Relaxed structures from a DFT study of a Si vacancy near the interface of Al2O3 on 4H-SiC(0001)

They can include metastable forms and reference structures, such as a clean host or a free molecule. Learned potentials proposed many of the starting structures, and made any amorphous part.

A periodic cell (Al100C150H8O162Si149, charge -3, net moment 1 μB), relaxed in HSE06:
569
Lattice="10.6706 11.0892 0 -11.5242 11.0892 0 0.2194 0.2714 24.2736" pbc="T T T"
C 5.574 9.647 0.035
C 7.715 11.885 0.123
C -0.801 3.096 0.239
C -3.817 3.752 0.237
C 4.284 4.477 0.235
C -4.625 6.664 0.246
C 0.447 8.213 0.167
C -5.515 9.638 0.208
C -3.369 11.896 0.183
C -1.22 14.205 0.25
C -4.229 14.839 0.249
C 3.817 15.543 0.2
C -5.072 17.755 0.185
C -0.012 19.325 0.232
C 0.027 0.086 0.304
C -7.687 7.53 0.307
C 3.446 7.452 0.324
C -2.425 8.913 0.285
C -8.518 10.497 0.298
C -0.453 11.237 0.295
C -6.364 12.623 0.345
C 4.708 12.616 0.325
C -2.902 19.998 0.296
C 2.212 2.361 0.375
C 1.283 5.253 0.403
C -1.654 5.984 0.442
C 2.57 10.472 0.365
C 1.749 13.441 0.426
C 0.843 16.353 0.395
C -2.084 17.088 0.444
Si -2.527 2.511 0.793
Si -6.378 6.198 0.783
Si 4.714 6.292 0.81
Si 1.785 7.057 0.826
Si -4.207 8.406 0.82
Si 6.771 8.408 0.774
Si 0.899 9.95 0.789
Si 5.981 11.313 0.761
Si -5.051 11.372 0.827
Si -2.934 13.621 0.821
Si 0.443 1.853 0.86
Si -3.381 5.448 0.916
Si -7.184 9.222 0.921
Si -10.241 9.914 0.908
Si -2.12 10.688 0.916
Si 8.951 10.678 0.858
Si 3.015 12.087 0.944
Si -0.002 12.953 0.918
Si 5.141 14.348 0.85
Si -5.933 14.382 0.873
Si -3.825 16.562 0.888
Si 1.252 18.126 0.891
Si 2.637 4.087 1.017
Si -1.164 7.712 0.982
Si -8.047 12.184 1.002
Si 2.177 15.149 1.035
Si -1.645 18.807 1
Si -0.395 4.756 1.067
Si -0.843 15.853 1.075
C -6.376 6.226 2.724
C -4.206 8.436 2.739
C 0.844 9.967 2.742
C 5.921 11.292 2.703
C 8.127 13.586 2.729
C 0.468 1.806 2.769
C -3.379 5.467 2.802
C 4.855 6.358 2.844
C 1.791 7.053 2.775
C -1.214 7.71 2.846
C 6.716 8.319 2.801
C -7.223 9.212 2.798
C -10.208 9.934 2.798
C 8.942 10.629 2.763
C -2.112 10.663 2.805
C -5.078 11.389 2.752
C -8.07 12.165 2.848
C 2.986 12.177 2.826
C 0.018 12.919 2.809
C -2.941 13.613 2.755
C 5.144 14.35 2.76
C -5.931 14.367 2.778
C -3.792 16.549 2.789
C 1.304 18.069 2.798
C 2.636 4.08 2.866
C -0.382 4.76 2.898
C 2.168 15.128 2.878
C -0.82 15.844 2.907
C -1.671 18.798 2.858
Si 6.395 13.059 3.348
Si -2.116 4.225 3.429
Si -5.094 4.983 3.392
Si 3.096 5.855 3.423
Si -2.935 7.201 3.408
Si -5.924 7.947 3.37
Si -8.93 8.7 3.423
Si 2.242 8.846 3.359
Si -0.807 9.446 3.42
Si 7.2 10.09 3.377
Si -3.805 10.161 3.401
Si 4.147 10.798 3.37
Si -6.771 10.921 3.426
Si -9.789 11.658 3.42
Si 1.285 11.666 3.394
Si -1.681 12.391 3.414
Si 9.399 12.37 3.381
Si -4.647 13.121 3.38
Si -7.62 13.904 3.445
Si 3.455 13.864 3.437
Si -2.538 15.324 3.438
Si -5.489 16.092 3.416
Si 2.603 16.854 3.429
Si -3.4 18.272 3.409
Si -1.264 20.528 3.419
Si 0.913 3.532 3.453
Si 0.095 6.519 3.458
C 5.484 7.628 3.507
Si 0.463 14.61 3.476
Si -0.389 17.577 3.472
C 5.234 7.88 5.065
C 0.906 3.507 5.333
C -2.101 4.236 5.319
C 3.042 5.749 5.318
C 0.054 6.473 5.34
C -2.943 7.205 5.306
C -5.928 7.944 5.284
C -8.917 8.688 5.319
C 2.181 8.697 5.279
C -0.808 9.433 5.316
C 7.288 10.149 5.278
C -3.801 10.154 5.302
C -6.781 10.906 5.315
C 4.302 10.889 5.275
C -9.776 11.646 5.311
C 1.313 11.645 5.301
C -1.666 12.385 5.316
C 9.429 12.382 5.287
C -4.647 13.108 5.292
C 6.434 13.1 5.265
C -7.627 13.869 5.33
C 3.463 13.863 5.326
C -2.519 15.328 5.331
C -5.486 16.057 5.311
C 5.585 16.079 5.295
C 2.612 16.831 5.324
C -3.357 18.281 5.304
C -1.239 20.525 5.311
C 0.477 14.599 5.353
C -0.372 17.56 5.35
Si 3.914 9.145 5.823
Si 0.466 1.782 5.926
Si 2.615 4.021 5.928
Si -0.384 4.743 5.931
Si -3.375 5.48 5.919
Si 4.765 6.216 5.886
Si 1.764 6.977 5.923
Si -1.233 7.708 5.926
Si -4.224 8.434 5.924
Si 6.876 8.418 5.879
Si -7.205 9.178 5.928
Si 0.908 9.917 5.915
Si -2.09 10.656 5.923
Si 8.991 10.658 5.905
Si -5.071 11.388 5.923
Si 6.005 11.376 5.889
Si -8.065 12.14 5.925
Si 3.029 12.123 5.904
Si 0.046 12.868 5.937
Si -2.95 13.606 5.935
Si 8.134 13.6 5.91
Si -5.91 14.349 5.927
Si 5.174 14.348 5.912
Si 2.189 15.096 5.942
Si -3.793 16.565 5.934
Si 4.32 17.314 5.929
Si -1.663 18.794 5.928
Si 0.47 21.008 5.929
Si -0.809 15.829 5.951
Si 1.333 18.052 5.952
C 0.476 1.775 7.814
C 2.616 4.005 7.817
C -0.381 4.735 7.819
C -3.363 5.486 7.807
C 4.758 6.228 7.79
C 1.762 6.954 7.818
C -1.232 7.706 7.808
C -4.224 8.434 7.817
C 6.864 8.428 7.782
C -7.206 9.175 7.826
C 3.911 9.15 7.761
C 0.914 9.903 7.807
C -2.088 10.657 7.813
C 9 10.659 7.797
C -5.077 11.383 7.811
C 6.013 11.379 7.787
C -8.061 12.133 7.81
C 3.039 12.127 7.798
C 0.055 12.864 7.825
C -2.951 13.606 7.827
C 8.139 13.604 7.806
C -5.909 14.354 7.815
C 5.185 14.355 7.806
C 2.191 15.09 7.832
C -0.804 15.825 7.835
C -3.783 16.572 7.817
C 4.324 17.312 7.823
C 1.334 18.038 7.838
C -1.659 18.795 7.808
C 0.48 20.993 7.816
Si -0.819 3.001 8.422
Si 1.33 5.229 8.444
Si -1.657 5.986 8.438
Si 3.473 7.449 8.427
Si 0.479 8.179 8.44
Si -2.516 8.931 8.442
Si 8.571 8.93 8.422
Si 5.595 9.654 8.433
Si -8.489 10.412 8.448
Si 2.626 10.398 8.415
Si -0.367 11.13 8.429
Si -3.378 11.876 8.443
Si 7.706 11.875 8.427
Si -6.347 12.628 8.423
Si 4.749 12.623 8.412
Si -9.334 13.368 8.434
Si 1.77 13.358 8.442
Si -1.237 14.09 8.438
Si 6.884 14.865 8.448
Si -7.193 15.588 8.422
Si 3.904 15.581 8.441
Si -2.083 17.074 8.447
Si -5.063 17.797 8.441
Si 0.047 19.266 8.449
Si -0.806 22.219 8.428
Si -4.635 6.709 8.459
Si -5.497 9.661 8.465
Si -4.209 14.864 8.462
Si 0.905 16.31 8.466
Si 3.04 18.539 8.458
C -0.828 2.983 10.302
C -1.637 6.001 10.312
C -4.627 6.705 10.347
C 3.462 7.446 10.332
C 0.489 8.164 10.337
C -2.518 8.937 10.323
C 8.571 8.937 10.304
C 2.622 10.417 10.332
C -0.361 11.115 10.314
C -3.396 11.868 10.341
C 7.691 11.871 10.33
C -6.345 12.639 10.292
C 4.754 12.639 10.288
C -9.325 13.369 10.344
C -1.247 14.073 10.317
C -7.191 15.579 10.321
C 3.908 15.574 10.339
C -2.065 17.087 10.317
C -5.058 17.793 10.327
C 0.059 19.247 10.343
C -0.795 22.201 10.315
C 1.329 5.205 10.354
C -5.503 9.656 10.376
C 5.586 9.651 10.351
C -8.488 10.42 10.353
C 1.778 13.364 10.355
C -4.197 14.884 10.381
C 6.897 14.889 10.367
C 0.903 16.289 10.377
C 3.034 18.533 10.356
Si 0.475 1.76 10.885
Si 2.63 4.003 10.927
Si -0.407 4.72 10.927
Si 4.765 6.221 10.925
Si 1.761 6.921 10.946
Si 3.88 9.165 10.947
Si 0.92 9.881 10.936
Si -2.085 10.653 10.909
Si 8.997 10.654 10.902
Si 3.07 12.147 10.947
Si -8.035 12.151 10.94
Si 0.054 12.848 10.896
Si -2.959 13.589 10.899
Si 8.128 13.594 10.889
Si 5.202 14.349 10.919
Si -5.902 14.354 10.918
Si 2.206 15.085 10.948
Si -0.839 15.81 10.948
Si 4.34 17.307 10.943
Si -1.668 18.81 10.947
Si -3.306 5.543 11.033
Si -1.23 7.721 10.954
Si -4.211 8.42 11.008
Si 6.875 8.421 10.985
Si -7.214 9.169 10.956
Si -5.112 11.39 10.972
Si 5.977 11.379 10.969
Si -3.74 16.636 11.03
Si 1.33 18.006 10.968
Si 0.482 20.963 10.95
H 0.506 1.719 12.359
H 4.731 6.195 12.417
H 0.075 12.801 12.372
H 4.308 17.279 12.435
O -0.524 4.639 12.508
O -1.981 10.729 12.547
O 9.076 10.731 12.535
O -0.971 15.732 12.529
O 2.788 4.011 12.606
O 1.859 6.878 12.608
O -1.324 7.893 12.61
O -4.154 8.285 12.607
O 6.915 8.295 12.583
O -7.321 9.269 12.606
O 3.742 9.261 12.608
O 0.911 9.694 12.584
O 5.757 11.429 12.6
O -5.322 11.472 12.607
O -7.891 12.236 12.612
O 3.212 12.236 12.623
O -3.064 13.509 12.562
O 8.009 13.555 12.552
O -5.917 14.264 12.589
O 5.198 14.264 12.596
O 2.37 15.094 12.629
O 1.428 17.954 12.631
O -1.769 18.977 12.596
O 0.474 20.746 12.595
O -3.089 5.711 12.662
O -3.544 16.817 12.653
Al -6.827 10.848 13.476
Al 4.264 10.85 13.5
Al -7.521 13.961 13.54
Al -3.418 18.509 13.549
Al -1.74 4.061 13.637
Al -2.954 7.416 13.566
Al 2.078 8.489 13.642
Al 3.613 13.984 13.557
Al -0.895 9.431 13.675
Al -4.611 13.401 13.718
Al -2.158 15.154 13.684
Al 1.604 19.569 13.67
Al -1.324 20.472 13.697
Al -1.936 12.113 13.772
Al 9.161 12.09 13.762
Al 6.493 13.438 13.752
Al 2.572 5.407 13.909
Al 2.17 16.507 13.924
O -0.76 2.583 14.118
O -1.176 13.684 14.165
O 10.521 11.078 14.388
O -0.606 11.095 14.454
O -3.355 3.766 14.588
O -2.338 8.879 14.628
O 2.768 10.138 14.636
O -8.365 10.152 14.58
O -3.552 12.086 14.601
O 7.544 12.111 14.595
O -6.411 12.971 14.601
O 4.69 12.989 14.636
O -3.787 14.835 14.557
O -2.793 19.946 14.608
O 3.935 4.353 14.71
O 2.886 7.059 14.71
O 3.553 15.494 14.709
O 2.501 18.178 14.708
O 0.546 8.799 14.753
O -9.464 12.789 14.828
O 0.07 19.766 14.771
O 1.276 4.545 14.911
Al 1.119 10.999 14.888
Al -9.966 11.078 14.864
O 1.603 12.721 14.884
O 0.863 15.642 14.941
Al 0.718 2.797 15.031
O -1.304 5.182 15.025
O -5.9 10.408 15.101
O 5.171 10.467 15.149
Al 0.313 13.879 15.073
O -1.763 16.283 15.069
O -3.915 17.889 15.221
O -3.414 6.807 15.264
Al -3.083 5.115 15.728
Al -3.637 16.204 15.717
Al -4.397 11.156 15.791
Al 6.693 11.198 15.794
Al 0.166 5.484 15.947
Al -0.277 16.594 15.936
Al -7.232 9.61 16.04
Al 3.88 9.58 16.095
Al -2.872 8.388 16.248
Al -6.791 12.462 16.231
Al -3.374 19.443 16.225
Al 4.292 12.458 16.288
Al -7.078 15.439 16.395
Al 4.029 15.472 16.417
Al 2.894 7.133 16.477
Al 2.504 18.262 16.463
O -0.096 2.333 16.599
O 0.992 6.895 16.596
Al 0.457 8.64 16.564
O -10.454 10.674 16.588
Al -0.009 19.687 16.604
O 4.579 7.959 16.709
O 0.684 10.614 16.656
O -0.478 13.496 16.667
O -5.308 15.4 16.689
O 0.639 17.936 16.676
O -6.505 8.024 16.84
O -8.744 8.869 16.801
O 7.441 10.008 16.828
O 2.372 8.85 16.922
O -3.676 10.006 16.911
O -5.147 12.432 16.861
O 5.958 12.481 16.889
O 5.792 15.397 16.851
O -7.594 11.103 16.985
O 3.472 13.873 17.012
O -7.475 13.834 17.146
O -1.776 19.519 17.125
O 3.256 5.474 17.231
O -1.29 8.506 17.167
O 3.583 11.032 17.167
O 2.86 16.654 17.239
O -2.137 5.079 17.302
O -2.768 16.146 17.318
O 0.406 4.632 17.541
Al -0.126 11.998 17.51
Al 0.311 0.935 17.591
Al -4.664 13.99 17.646
O -0.195 15.863 17.586
Al -1.005 3.527 17.716
O -3.736 7.471 17.741
Al -1.575 14.689 17.685
O -4.277 18.579 17.729
Al -9.126 10.416 17.826
Al 6.426 13.961 17.841
O -2.993 13.601 17.885
Al 1.996 10.395 18.025
O 8.159 13.741 18.075
Al -5.414 7.776 18.232
Al 5.473 7.769 18.259
Al 1.341 16.466 18.294
Al 1.923 4.989 18.366
Al -2.441 6.432 18.377
O -9.601 12.128 18.382
O 1.434 12.15 18.4
Al -2.95 17.564 18.392
O -1.37 11.278 18.5
Al 2.692 13.385 18.52
Al 7.209 10.216 18.617
O 9.778 11.167 18.55
Al -8.182 13.137 18.62
O 0.203 20.165 18.603
O 0.731 9.02 18.698
Al -3.859 10.294 18.719
O 5.559 9.55 18.797
O -5.44 9.455 18.948
Al -1.081 8.982 18.994
Al -1.584 20.13 18.958
O 1.773 14.82 19.07
O -0.367 2.554 19.171
O 2.411 3.466 19.231
O -8.301 9.955 19.282
O 7.109 11.819 19.311
Al 8.77 12.485 19.344
O 4.084 12.59 19.27
O -1.106 13.939 19.26
O -5.268 14.471 19.334
O 5.532 6.269 19.415
O -1.235 7.184 19.413
O 3.599 7.718 19.422
Al 4.485 10.844 19.41
Al -2.332 12.56 19.366
O -1.7 18.306 19.406
O -5.713 6.467 19.539
O -4.109 11.892 19.526
O -6.857 12.237 19.509
O 5.772 14.499 19.49
O 1.546 6.142 19.649
Al 1.848 7.899 19.575
O 8.257 9.253 19.595
O 2.87 10.144 19.647
O -2.715 9.368 19.669
Al -6.713 10.427 19.709
O 1.266 17.658 19.655
O -2.98 5.495 19.761
O -3.298 16.525 19.797
Al 1.404 19.559 19.849
Al -4.635 5.081 19.989
Al 0.371 14.29 20.042
Al -4.94 16.095 19.982
Al 1.026 2.813 20.177
Al -5.493 13.093 20.47
Al 4.409 6.862 20.716
O -7.678 8.17 20.656
Al 5.256 13.083 20.668
Al -1.722 6.24 20.938
O 0.811 12.971 21.026
Al -2.094 17.396 20.956
O -1.306 20.788 21.018
Al -6.648 6.914 21.095
O -0.627 9.6 21.125
O 5.058 11.257 21.067
O -1.848 12.121 21.093
O -9.972 12.446 21.098
O 0.112 15.581 21.148
O 9.21 12.29 21.184
O 0.672 4.126 21.258
O 1.695 8.247 21.34
Al 8.512 9.159 21.419
Al 2.609 9.754 21.395
Al 1.044 17.078 21.448
Al 1.482 5.806 21.484
Al -2.442 9.222 21.487
O -6.541 10.35 21.476
Al 10.722 11.368 21.507
O 0.981 20.248 21.523
O 3.417 5.556 21.552
O 5.561 7.873 21.646
Al -0.171 11.441 21.557
O -7.047 13.687 21.608
O 3.794 13.758 21.604
O 2.947 16.637 21.625
O -2.825 7.419 21.675
O -3.338 18.477 21.665
O -4.659 5.184 21.811
O -0.182 6.688 21.781
O -4.209 13.415 21.801
O 6.725 13.431 21.833
O -5.095 16.186 21.794
O -0.526 18.07 21.763
O -5.365 7.906 21.899
O 7.326 10.37 21.898
O 1.645 11.043 21.942
O -1.906 4.661 22.022
O -3.744 10.365 22.004
Al 2.281 12.706 22.011
Al -8.04 9.361 22.09
O -2.294 15.836 22.094
Al 5.628 9.875 22.231
Al -8.466 12.58 22.154
Al -3.061 12.023 22.428
Al 7.812 12.039 22.357
Al -3.489 3.943 22.548
Al 0.072 8.383 22.477
O 3.9 9.522 22.471
Al -5.274 9.633 22.515
Al -4.803 17.944 22.5
Al -0.453 19.743 22.545
Al -4.194 6.815 22.588
Al -3.86 15.056 22.569
Al -7.522 15.254 22.626
Al 3.385 15.218 22.667
Al -0.297 4.262 22.764
Al -0.69 15.381 22.771
O -8.316 11.001 23.072
O 2.67 2.859 23.201
O -7.595 8.062 23.171
O -1.735 9.07 23.181
O -11.189 11.284 23.165
O -0.613 11.695 23.203
O 2.069 13.964 23.244
O 0.794 16.419 23.246
O -2.232 20.165 23.163
O 1.243 5.269 23.257
H -6.157 12.894 23.524
H 4.87 12.88 23.506
H -1.391 6.297 23.627
H -1.807 17.424 23.632
Si 3.974 9.445 24.242
